Calculated properties

compound, space group, system, functional, remark, result
Mg2NiRh5B2 (110), "P4/mbm, tetragonal", "terminated by half a plane of Ni, with MgRh2 beneath", r²SCAN, -, electron work function 4.39 eV
CaNi2Si2 (101), "I4/mmm, tetragonal", "Ca-terminated, with Ni beneath and, on the other side, Ni-terminated, with Si beneath", r²SCAN, -, average surface energy of the two slab faces 1.57 J m⁻²; directionally averaged mean tensile surface stress f 0.7 N/m
LiHo3Ge2O8F2, C2/c, "Mg on Li's site, in the growth that favours it most", r2SCAN with HSE06 band edges, -, energy of formation for net charge +1 with the electron chemical potential at the VBM -3.37 eV; energy of formation for net charge -1 with the electron chemical potential at the VBM 6.46 eV
Ba5Er2Al2ZrO13 (10-10), "P63/mmc, hexagonal", "terminated by Al2O (out of Ba3Er2Al2O3), with half a plane of O, Ba3Er2O2 (out of Ba3Er2Al2O3) and 4 O beneath", r²SCAN, -, change in distance of the outermost Al atoms from the slab midplane on relaxation -0.38 Å; change in distance of the outermost O atoms from the slab midplane on relaxation 0.36 Å
CaRhIn4 (101), "Pmma, orthorhombic", "terminated by half a plane of In, with Ca beneath", r²SCAN, -, surface energy γ 0.89 J m⁻²
Ca2Pd2Sb (001), "C2/c, monoclinic", "terminated by half a plane of Sb, with Ca beneath", r²SCAN, -, surface energy γ 0.98 J m⁻²
Mg8B5N10I, "Imma, orthorhombic", "B vacancy, 8h site at (0, 0.11, 0.1), under the most favorable growth conditions for the defect", r2SCAN with HSE06 band edges, -, energy of formation for net charge +3 with the electron chemical potential at the VBM -0.69 eV; energy of formation for net charge +2 with the electron chemical potential at the VBM -0.27 eV; energy of formation for net charge +1 with the electron chemical potential at the VBM 1.81 eV; energy of formation for net charge 0 with the electron chemical potential at the VBM 4.33 eV; energy of formation for net charge -1 with the electron chemical potential at the VBM 7.47 eV; energy of formation for net charge -2 with the electron chemical potential at the VBM 11.74 eV
MoP2 (molybdenum diphosphide), "Cmc21, orthorhombic", "(100) slab, MoP2-terminated, with MoP2 beneath", r²SCAN, -, change in distance of the outermost Mo atoms from the slab midplane on relaxation -0.17 Å
MgNi2O4 (101), "I41/a, tetragonal", "terminated by 2 O, with 3 Ni beneath", r²SCAN, -, electron work function 6.89 eV
NiNb3S6, P6322, "(10-11) surface, ending in half a plane of Nb over S, S, Nb, S, S, Nb, S, S, Nb, S and Ni", r²SCAN, -, electron work function 4.70 eV
MgBeTe2, I-42d, "(110) surface, ending in Te over MgBe, from the bulk band edges", HSE06, -, valence band maximum below the vacuum level 5.92 eV
ZnBeTe2 (100), "Pmn21, orthorhombic", "ZnBeTe2-terminated, with ZnBeTe2 beneath", r2SCAN+rVV10, -, change in distance of the outermost Zn atoms from the slab midplane on relaxation -0.40 Å; change in distance of the outermost Be atoms from the slab midplane on relaxation -0.59 Å
BaNb2O3(PO4)2, R-3c, "(0001) surface, ending in half a plane of Ba over O", r²SCAN, -, change in distance of the outermost Ba atoms from the slab midplane on relaxation -0.41 Å
alpha-Sr2Cu(BO3)2 (001), -, "terminated by 2 O, with SrB beneath", r²SCAN, -, change in distance of the outermost O atoms from the slab midplane on relaxation -0.03 Å
L10 MnIr, P4/mmm, dilute Te solute, r²SCAN, it replaces Ir; with a chemical potential of -0.66 eV for the replaced atom, E_sol relative to the pure solute element 0.95 eV
Ba4TiAs4 (210), "P-43n, cubic", "terminated by As (out of Ba5As2), with Ba, As, Ba2As (out of Ba5As), Ti, 4 Ba (out of Ba5As) and As beneath and, on the other side, terminated by BaAs (out of Ba5As), with 3 Ba (out of Ba5As), BaAs, BaAs5, Ti, Ba5As (out of Ba5As2) and Ba2As5 beneath", r2SCAN+rVV10, -, average surface energy of the two slab faces 0.78 J m⁻²; position of filled surface states above the valence band edge 0.47 eV; onset of empty surface states below the bulk CB edge 0.47 eV; directionally averaged mean tensile surface stress f 0.3 N/m
Nb2O2(SO4)3, "Pna21, orthorhombic", "C replacing O, on the 4a site, fractional coordinates 0.21, 0.47, 0.04", r2SCAN with HSE06 band edges, -, number of unpaired electrons per defect of charge +2 0.00; number of unpaired electrons per defect of charge +1 1; number of unpaired electrons per defect of charge 0 0.00; number of unpaired electrons per defect of charge -1 1; number of unpaired electrons per defect of charge -2 0.00
ordered Mg0.5Zn0.5Te, "I-42d, tetragonal", "F replacing Te, growth conditions most conducive to defect formation", r2SCAN+rVV10 with HSE06 band edges, -, E_form (E_F at midgap) 1.83 eV
CuSbS3, "R-3, rhombohedral", "Sb self-interstitial, growth conditions most conducive to defect formation", r2SCAN+rVV10 with HSE06 band edges, further charges may be stable, energy of formation for net charge +3 with the electron chemical potential at the VBM -0.51 eV; energy of formation for net charge +2 with the electron chemical potential at the VBM -0.07 eV; energy of formation for net charge +1 with the electron chemical potential at the VBM 0.52 eV; energy of formation for net charge 0 with the electron chemical potential at the VBM 1.38 eV
Ba8SrMg2 (40-3), "C2/m, monoclinic", "Ba2Mg-terminated, with 2 Ba beneath", r²SCAN, -, mean tensile surface stress (τ_11 + τ_22)/2 0.2 N/m
SrGa2.5Al1.5O7, "C2/c, monoclinic", disordered solid solution, r²SCAN, -, mean Ga–O NN distance 1.84 Å; mean Al–O NN distance 1.77 Å
rutile tin(IV) oxide, -, Nb replacing Sn complexed with Zn replacing Sn, r²SCAN, -, (-1/0) level relative to the valence band maximum 0.15 eV
SeS, P1, "(001) surface, ending in half a plane of Se over S, S, Se and Se, from the bulk band edges", r2SCAN+rVV10, -, valence band maximum below the vacuum level 5.33 eV
BiAlS3 (001), "P21/c, monoclinic", "Bi-terminated, with S and S beneath", r2SCAN+rVV10, -, mean tensile surface stress (τ_11 + τ_22)/2 0.2 N/m